Simulation summary

Sn3Ba4O10 (space group I4/mmm, tetragonal) | DD-PBE0 on r2SCAN+rVV10 geometries | theoretical bandgap: 3.61 eV
Y/F co-substituted polar orthorhombic ZrO2, Y at 12.5% of the cation sublattice and F at 6.25% of the anion sublattice, zero stress, single Zr28Y4O60F4 SQS, lowest-energy unconstrained switching path found, 32 f.u. reversed | HSE06 on r2SCAN+rVV10 geometries | theoretical bandgap (at the transition state): 5.63 eV
HfO2 in space group Pca2₁ (No. 29), (101)-oriented film under +1% epitaxial (biaxial) strain, coherent switching by the shift-across (SA) path through Pbcm | HSE06 on r2SCAN+rVV10 geometries | theoretical bandgap (at the transition state): 5.80 eV
In-doped tetragonal (P42/nmc) HfO2 with In on 6.25% of cation sites and compensating vacancies on 1.56% of O sites, fully relaxed, single Hf30In2O63 SQS | HSE06 hybrid DFT (remark: not checked against measurements; the tetragonal cell is distorted, and is tetragonal only on average) | theoretical bandgap (counting any defect levels): 5.21 eV
perovskite-type SrTiO3/BaTiO3 superlattice with (110) interfaces, stress-free Pm phase, 1/3 periodicity in cation planes | DD-PBE0 on r2SCAN+rVV10 geometries (remark: not checked against measurements) | theoretical bandgap: 3.70 eV
Al0.67Sc0.33N in the zinc blende structure with calcium occupying 8.33% of the cation sites and oxygen 8.33% of the anion sites, fully relaxed, single Al28Sc16Ca4N44O4 SQS | HSE06 on r2SCAN+rVV10 geometries (remark: this method missed its lab check) | theoretical bandgap (counting any defect levels): 3.57 eV
tetragonal (P42/nmc) Hf0.5Zr0.5O2 with Dy on 6.25% of the cation sites and compensating vacancies on 1.56% of the O sites, stress-free, one quasi-random Hf15Zr15Dy2O63 cell | DFT (PBEsol) (remark: not checked against measurements; 4f levels left out) | theoretical bandgap (counting any defect levels): 4.10 eV
Ba-doped tetragonal (P42/nmc) HfO2 with Ba on 3.12% of cation sites and compensating vacancies on 1.56% of O sites, epitaxially strained to the (111) plane of the polar phase at +1% biaxial strain, in its own lowest-energy orientation, single Hf31BaO63 SQS | DFT (PBEsol) (remark: not checked against measurements; the tetragonal cell is distorted, and is tetragonal only on average) | theoretical bandgap (counting any defect levels): 4.18 eV
titanium-doped tetragonal-phase HfO2 (P42/nmc), doping level 18.8% of cation sites, fully relaxed, single Hf26Ti6O64 SQS | r2SCAN+rVV10 (remark: not checked against measurements; the tetragonal cell is distorted, and is tetragonal only on average) | theoretical bandgap (counting any defect levels): 3.45 eV
antipolar orthorhombic (Pbca) ZrO2 with Ga on 12.5% of the cation sites and Ta on 12.5% of the cation sites, stress-free, one quasi-random Zr24Ga4Ta4O64 cell | DFT (PBEsol) (remark: not checked against measurements) | theoretical bandgap (counting any defect levels): 3.48 eV
layered hexagonal Al0.67Sc0.33N doped with 16.7 cat% La, held flat, epitaxially strained to the (0001) plane of the wurtzite phase at +2% biaxial strain, single Al24Sc16La8N48 SQS | HSE06 on r2SCAN+rVV10 geometries (remark: this method missed its lab check) | theoretical bandgap (counting any defect levels): 2.05 eV
monoclinic HfO2 (P21/c) alloyed with Ca and Mo at 6.25% and 6.25% of the metal sites, respectively, fully relaxed, single Hf28Ca2Mo2O64 SQS | HSE06 hybrid DFT (remark: not checked against measurements) | theoretical bandgap (counting any defect levels): 3.19 eV
SnS2 on ZrS2 (antiparallel heterobilayer, AbC AcB stacking), site order bottom to top, uppercase = anion, coherently strained layers | DFT-LDA (remark: not checked against measurements) | theoretical bandgap: 0.97 eV
single-layer Ga2Se3 with an α-In2Se3-type structure, +1% equibiaxial strain, relaxation seeded with a polar structure, top/bottom metal coordination 6/4 | r2SCAN+rVV10 (remark: not checked against measurements) | theoretical bandgap: 1.39 eV